Calculated properties

r²SCAN predicts that an O atom (bonded to 2 In and 1 Ga; 3.98 Å from the defect) at an O vacancy (charge +2; the missing O was bonded to 1 In, 1 Ga and 1 Zn; nearest metals In at 2.4 Å, Zn at 2.5 Å, Ga at 3.0 Å, Ga at 3.4 Å and Zn at 3.8 Å) in a-InGaZnO4 at a low density of 4.75 g/cm³ (remark: such values missed their lab check; a learned potential made the glass; includes a lasting rearrangement of the glass) has a quadrupole coupling C_Q of ¹⁷O of 4.79 MHz and a field-gradient asymmetry η of 0.28.